First-principles data

* cubic MgSn2TeO6 (Fm-3m, no. 225): LDA average electron effective mass 0.48 m_e
* monoclinic TaGeSi (Cm, no. 8): LDA density ρ 10.45 g/cm^3, average nearest-neighbor distance 2.674 Å, length of lattice vector a 12.45 Å, length of lattice vector b 4.658 Å, c 4.736 Å, β (conventional cell) 102.0 degrees
* tetragonal YSc2N3 (I4/mmm, no. 139), -2.25% (110) biaxial strain: PBEsol volume per atom 11.9 Å^3/atom
* tetragonal CeLaFe2Ge2 (P4mm, no. 99): PBEsol enthalpy of formation -0.55 eV atom⁻¹